First-principles data

## La2Pd6Si [P-3m1]
DFT-r2SCAN results
La 5d partial density of states at the Fermi level per eV per La atom: 0.50
La 4f partial density of states at the Fermi level per eV per La atom: 0.072
Pd 4d partial density of states at the Fermi level per eV per Pd atom: 0.30
Si 3p partial density of states at the Fermi level per eV per Si atom: 1.17

## monoclinic CsYP2Se7 [C2]
r²SCAN+rVV10 results
principal EFG component Vzz at the Cs site: 4.59 ×10²¹ V/m²
quadrupole asymmetry parameter for cesium: 0.80
Cs NQCC (absolute value): 0.381 MHz
highest zero-field quadrupole resonance frequency of the Cs nuclei: 0.076 MHz
principal EFG component Vzz at the Y site: 2.19 ×10²¹ V/m²
quadrupole asymmetry parameter for yttrium: 0.61

## Zr2CoPt [Pmc21]
DFT-r2SCAN results
incompressibility: 151 GPa

## monoclinic Zr2RhIrAs2 [Pm]
DFT-r2SCAN results
average volume per atom: 19 Å^3/atom

## tetragonal LaNiIrSn2 [P4/nmm]
DFT-r2SCAN results
Fermi-level DOS including spin-orbit effects: 0.43 per eV per atom

## orthorhombic CsZnMoF6 [Imma]
r²SCAN+U results
electron occupation of the 2p subshell per fluorine atom: 5.7
VBM-referenced center of mass of the occupied F 2p partial DOS: -4.43 eV

## orthorhombic La3Ag9Au2 [Immm]
DFT-r2SCAN results
absorption cross section per unit volume of a small sphere in water from 400 to 700 nm: 30 μm²/μm³
absorption cross section per unit volume of a small sphere in water from 700 to 1350 nm: 5.3 μm²/μm³

## tetragonal V2FeCo [P4/mmm]
DFT-r2SCAN results
density of states at the Fermi level: 0.85 per eV per atom

## tetragonal CoNi3 [P4/nmm]
DFT-r2SCAN results
d ln M/d ln V: 0.57
inverse volume compressibility: 218 GPa

## CaP3 [C2/m]
DFT-r2SCAN results
average volume per atom: 21 Å^3/atom

## ScW6Mo5 [Immm]
DFT-r2SCAN results
Im ε_inter at ħω = 0.5 eV: 94
Im ε_inter at ħω = 0.75 eV: 49
Im ε_inter at ħω = 1 eV: 42
Im ε_inter at ħω = 1.25 eV: 37
Im ε_inter at ħω = 1.5 eV: 33
Im ε_inter at ħω = 2 eV: 26

## cubic Sc4Pd7Ge6 [Im-3m]
DFT-r2SCAN results
electron occupation of the 4p subshell per germanium atom: 3.0
EF-referenced center of mass of the occupied Ge 4p partial DOS: -3.63 eV

## tetragonal SrRhZnSn2 [P4/nmm]
DFT-r2SCAN results
avg. Bader vol. (Sr): 19.7 Å3
avg. Bader vol. (Rh): 24.6 Å3
avg. Bader vol. (Zn): 19.9 Å3
avg. Bader vol. (Sn): 26.1 Å3

## monoclinic Pd2Pt3In2 [C2/m]
DFT-r2SCAN results
E_f: -0.4 eV/atom

## orthorhombic RuIr3O8 [Immm]
DFT-r2SCAN results
hyperbolic spectral bandwidth Δ(ħω): 0.00 eV
interband ε2 averaged over 800–2500 nm: 16

## Rb2KRhH6 [Fm-3m]
DFT-r2SCAN results
avg. Bader vol. (Rb): 27.3 Å3
avg. Bader vol. (K): 21.1 Å3
avg. Bader vol. (Rh): 18.5 Å3
avg. Bader vol. (H): 10.3 Å3

## monoclinic MnV3O9 [C2/c]
r²SCAN+U results
avg. Bader vol. (Mn): 7.8 Å3
avg. Bader vol. (V): 7.7 Å3
avg. Bader vol. (O): 17.3 Å3

## hexagonal LiErSn [P63mc]
DFT-HSE06 results
remark: 4f levels left out
theoretical energy band gap: 0.0 eV

## orthorhombic Hf4NiC2 [Cmcm]
DFT-r2SCAN results
free-carrier plasma frequency: 3.22 eV
root mean square (RMS) electron velocity on the Fermi surface: 3.91 ×10⁵ m/s
λ × ρ0: 19.3 ×10⁻¹⁶ Ω m²
minimum plasma energy ħω_p: 1.64 eV
maximum plasma frequency: 4.77 eV
ρ0λ along the best axis: 9.32 ×10⁻¹⁶ Ω m²

## monoclinic Sr2SnIrO6 [P21/c]
r²SCAN shifted to the HSE06 gap results
refractive index at 589 nm at 16° to the c axis: 0.76
n (E ∥ b, λ = 589 nm): 1.28
refractive index at 589 nm for light polarized at 52° to a: 3.08

## Ba4AuSb2 [R-3m]
r²SCAN+rVV10 results
average Bader charge of Ba: 1.22 e
average Bader charge of Au: -1.09 e
average Bader charge of Sb: -1.89 e

## triclinic C30H37NO6 [P1]
r²SCAN+rVV10 results
conduction-band effective mass: 19.00 m_e

## rhombohedral scandium [R-3m]
DFT-r2SCAN results
d ln M/d ln V: 0.04
inverse volume compressibility: 55.8 GPa
measured: Sc (P63/mmc): bulk modulus 57 GPa (293 K, adiabatic)

## rhombohedral MgFe2PdO6 [R3]
r²SCAN+U results
average volume per atom: 10 Å^3/atom

## monoclinic La3FeAu [C2/m]
DFT-r2SCAN results
Fermi-level DOS including spin-orbit effects: 0.89 per eV per atom

## tetragonal HoFe4Al8 [I4/mmm]
DFT-r2SCAN results
principal EFG component Vzz at the Fe site: -2.19 ×10²¹ V/m²
quadrupole asymmetry parameter for iron: 0.20

## monoclinic K3Sr(CO3)(PO4) [P21/m]
DFT-r2SCAN results
electron occupation of the 2p subshell per oxygen atom: 5.0
VBM-referenced center of mass of the occupied O 2p partial DOS: -2.29 eV

## hexagonal LuMn6Ge6 [P6/mmm]
DFT-r2SCAN results
density of states at the Fermi level: 0.24 per eV per atom

## RbTl2TmCl6 [R-3]
r²SCAN+rVV10 results
E_f: -2.0 eV/atom

## monoclinic SrSnSiS4 [P21/m]
DFT-r2SCAN results
avg. Bader vol. (Sr): 19.2 Å3
avg. Bader vol. (Sn): 24.2 Å3
avg. Bader vol. (Si): 5.4 Å3
avg. Bader vol. (S): 30.6 Å3

## tetragonal YZrGa [P4/nmm]
DFT-r2SCAN results
avg. Bader vol. (Y): 18.3 Å3
avg. Bader vol. (Zr): 20.6 Å3
avg. Bader vol. (Ga): 32.5 Å3

## monoclinic La2Pd3Ge2 [C2/m]
DFT-r2SCAN results
λ_dip (reflectance): 520 nm
reflectance R(λ_dip): 46 %